orthorhombic germanium monosulfide (Pnma), 2D sheet, 1 monolayer
functional: rev-vdW-DF2
nearest-neighbor distance averaged over all atoms: 2.417 angstrom
distance between the outermost atomic planes: 2.579 angstrom
length of lattice vector a: 3.671 angstrom
lattice parameter b: 4.351 angstrom

(001)-oriented zirconium germanate surface (I4_1/a), film 5.3 angstroms in thickness
functional: DFT (PBE)
nearest-neighbor distance averaged over all atoms: 1.857 angstrom
film thickness (nucleus to nucleus): 4.422 angstrom
smallest interatomic separation: 1.812 angstrom

(11-20)-oriented InScN2 surface (P3m1), film 3.5 angstroms in thickness
functional: DFT (PBEsol)
nearest-neighbor distance averaged over all atoms: 2.019 angstrom
film thickness (nucleus to nucleus): 2.089 angstrom
smallest interatomic separation: 1.996 angstrom

(110)-oriented M-yttrium niobate surface, film 14.4 angstroms in thickness
functional: DFT (PBE)
nearest-neighbor distance averaged over all atoms: 1.949 angstrom
film thickness (nucleus to nucleus): 13.52 angstrom
smallest interatomic separation: 1.842 angstrom

lead(II) selenide, thin (110)-oriented layer, thickness ≈ 15 Å, Sn substituted for the outermost Pb
functional: DFT (LDA)
nearest-neighbor distance averaged over all atoms: 2.908 angstrom
distance between the outermost atomic planes: 12.71 angstrom
shortest interatomic distance between a substituted site and the remainder of the film: 2.812 angstrom

(10-10)-oriented niobium monocarbide surface (P6_3/mmc), film 21.6 angstroms in thickness
functional: DFT (PBE)
nearest-neighbor distance averaged over all atoms: 2.220 angstrom
film thickness (nucleus to nucleus): 20.17 angstrom
smallest interatomic separation: 2.152 angstrom

SnPtSe4 (P2/m), 2D sheet, 2-layer slab
functional: PBE+D3(BJ)
nearest-neighbor distance averaged over all atoms: 2.561 angstrom
distance between the outermost atomic planes: 8.441 angstrom
average interlayer distance d: 5.416 angstrom

(100)-oriented Mg2Zn3O5 surface (C2/m), film 6.8 angstroms in thickness
functional: DFT (PBE)
nearest-neighbor distance averaged over all atoms: 2.039 angstrom
film thickness (nucleus to nucleus): 7.072 angstrom
smallest interatomic separation: 2.028 angstrom

yttrium, thin (0001)-oriented layer, thickness ≈ 11 Å, Zr substituted for the outermost Y
functional: DFT (PBEsol)
nearest-neighbor distance averaged over all atoms: 3.184 angstrom
distance between the outermost atomic planes: 7.891 angstrom
shortest interatomic distance between a substituted site and the remainder of the film: 3.184 angstrom

(100)-oriented monoclinic cobalt monogermanide surface, film 5.7 angstroms in thickness
functional: DFT (PBEsol)
nearest-neighbor distance averaged over all atoms: 2.341 angstrom
film thickness (nucleus to nucleus): 4.349 angstrom
smallest interatomic separation: 2.285 angstrom

(111)-oriented W3Ni surface (Pm-3m), film 11.2 angstroms in thickness
functional: DFT (PBEsol)
nearest-neighbor distance averaged over all atoms: 2.681 angstrom
film thickness (nucleus to nucleus): 8.805 angstrom
smallest interatomic separation: 2.663 angstrom

(100)-oriented In3Al2As2Sb3 surface (Imm2), film 6.7 angstroms in thickness
functional: DFT (PBE)
nearest-neighbor distance averaged over all atoms: 2.669 angstrom
film thickness (nucleus to nucleus): 5.252 angstrom
smallest interatomic separation: 2.472 angstrom

(010)-oriented Ga3AlN4 surface (Cm), film 4.7 angstroms in thickness
functional: DFT (LDA)
nearest-neighbor distance averaged over all atoms: 1.835 angstrom
film thickness (nucleus to nucleus): 3.207 angstrom
smallest interatomic separation: 1.779 angstrom

(010)-oriented V2HfTa2C5 surface (Imm2), film 8.8 angstroms in thickness
functional: DFT (PBE)
nearest-neighbor distance averaged over all atoms: 2.107 angstrom
film thickness (nucleus to nucleus): 6.789 angstrom
smallest interatomic separation: 1.974 angstrom

(10-10)-oriented ε-tantalum mononitride surface (P-62m), film 16.4 angstroms in thickness
functional: DFT (PBEsol)
nearest-neighbor distance averaged over all atoms: 2.073 angstrom
film thickness (nucleus to nucleus): 14.59 angstrom
smallest interatomic separation: 2.033 angstrom

(010)-oriented TaNbP2 surface (Pmm2), film 11.6 angstroms in thickness
functional: DFT (PBEsol)
nearest-neighbor distance averaged over all atoms: 2.472 angstrom
film thickness (nucleus to nucleus): 9.930 angstrom
smallest interatomic separation: 2.378 angstrom